Calculated properties

* Si(001)-(2×1) with all other surface sites capped by Cl, reaction B2H6(g) → BH3* + BH3(g) (dissociative adsorption) at the two atoms of one dimer (bare Si and bare Si), surface cell area 2.36 nm²: HSE06-D3(BJ)//r2SCAN+rVV10 with a CCSD(T) cluster correction (remark: r2SCAN+rVV10 missed its lab check on barriers; the saddle covers only part of the step) barrier height referenced to the adsorbed state 0.39 eV, E_TS − E(separated reactants) -0.01 eV, E_a,overall incl. desorption (largest energy increase from any state to a later one) 0.39 eV
* SiO2(101) surface (α-cristobalite) bearing 4.9 OH/nm² as single silanols, reaction O-TaCl4* + BEt3 → O-TaEtCl3* + BEt2Cl (ligand swap with a co-reactant; following O-H* + TaCl5 → O-TaCl4* + HCl; the grafted Ta is bonded to one O and one OH of the surface), surface cell area 1.63 nm²: ωB97M-V//r2SCAN+rVV10 (remark: not checked against measurements; a higher saddle may lie on the way) barrier height referenced to the adsorbed state 1.24 eV, E_TS − E(separated reactants) 0.59 eV, ΔE‡_rev (adsorbed products) 0.59 eV, E_a,overall incl. desorption (largest energy increase from any state to a later one) 1.24 eV